Simulation summary

Task: estimate the PBEsol+DMFT result for the (110) surface plane of cubic Mn (Pm-3n) (thickness t = 8.5 Å).
Answer: maximum dynamically screened moment of a d shell in the paramagnetic state 3.292 μB and maximum equal-time d-shell moment 3.513 μB